When ZnIn<sub>2</sub>SnF<sub>6</sub> in R-3 is calculated with DFT-r2SCAN, the zz component of the Zn electric-field-gradient tensor in its principal axis system is -2.50 ×10²¹ V/m², the Zn quadrupolar asymmetry parameter η<sub>Q</sub> is 0.00, the Zn quadrupolar coupling constant C<sub>Q</sub> (absolute value) is 7.38 MHz, the max. NQR freq. (Zn) is 2.21 MHz, the zz component of the In electric-field-gradient tensor in its principal axis system is -15.7 ×10²¹ V/m² and the In quadrupolar asymmetry parameter η<sub>Q</sub> is 0.00.
When Cr2Fe5 in I4/mmm is calculated with DFT-r2SCAN, the zz component of the Cr electric-field-gradient tensor in its principal axis system is 0.03 ×10²¹ V/m².
When InGa<sub>2</sub>Sn<sub>3</sub> in Pn-3m is calculated with DFT-r2SCAN, the zz component of the In electric-field-gradient tensor in its principal axis system is 0.00 ×10²¹ V/m², the zz component of the Ga electric-field-gradient tensor in its principal axis system is -0.08 ×10²¹ V/m², the Ga quadrupolar asymmetry parameter η<sub>Q</sub> is 0.00, the Ga quadrupolar coupling constant C<sub>Q</sub> (absolute value) is 0.329 MHz and the max. NQR freq. (Ga) is 0.165 MHz.
We ran DFT-r2SCAN on Ta<sub>3</sub>SiN<sub>4</sub> in Pm-3m and found that its zz component of the Ta electric-field-gradient tensor in its principal axis system is 3.03 ×10²¹ V/m², its Ta quadrupolar asymmetry parameter η<sub>Q</sub> is 0.00, its Ta quadrupolar coupling constant C<sub>Q</sub> (absolute value) is 233 MHz, its max. NQR freq. (Ta) is 49.8 MHz and its zz component of the Si electric-field-gradient tensor in its principal axis system is 0.00 ×10²¹ V/m².
When tetragonal CaRhCuSi2 in I-4m2, #119 is calculated with DFT-r2SCAN, the zz component of the Ca electric-field-gradient tensor in its principal axis system is -0.46 ×10²¹ V/m², the Ca quadrupolar asymmetry parameter η<sub>Q</sub> is 0.00, the Ca quadrupolar coupling constant C<sub>Q</sub> (absolute value) is 0.457 MHz, the max. NQR freq. (Ca) is 0.098 MHz, the zz component of the Rh electric-field-gradient tensor in its principal axis system is -4.19 ×10²¹ V/m² and the Rh quadrupolar asymmetry parameter η<sub>Q</sub> is 0.00.
We ran DFT-r2SCAN on ScHfRuAl in P4mm and found that its zz component of the Sc electric-field-gradient tensor in its principal axis system is -0.06 ×10²¹ V/m², its Sc quadrupolar asymmetry parameter η<sub>Q</sub> is 0.00, its Sc quadrupolar coupling constant C<sub>Q</sub> (absolute value) is 0.325 MHz, its max. NQR freq. (Sc) is 0.070 MHz, its zz component of the Hf electric-field-gradient tensor in its principal axis system is 5.33 ×10²¹ V/m² and its Hf quadrupolar asymmetry parameter η<sub>Q</sub> is 0.00.
When Nb<sub>4</sub>SiB in P4/mcc is calculated with DFT-r2SCAN, the zz component of the B electric-field-gradient tensor in its principal axis system is 1.24 ×10²¹ V/m², the B quadrupolar asymmetry parameter η<sub>Q</sub> is 0.00, the B quadrupolar coupling constant C<sub>Q</sub> (absolute value) is 1.22 MHz and the max. NQR freq. (B) is 0.608 MHz.
When FeCo<sub>6</sub>Ge in P-6m2 is calculated with DFT-r2SCAN, the zz component of the Fe electric-field-gradient tensor in its principal axis system is 0.51 ×10²¹ V/m², the Fe quadrupolar asymmetry parameter η<sub>Q</sub> is 0.00, the zz component of the Ge electric-field-gradient tensor in its principal axis system is -0.75 ×10²¹ V/m², the Ge quadrupolar asymmetry parameter η<sub>Q</sub> is 0.00, the Ge quadrupolar coupling constant C<sub>Q</sub> (absolute value) is 3.56 MHz and the max. NQR freq. (Ge) is 0.593 MHz.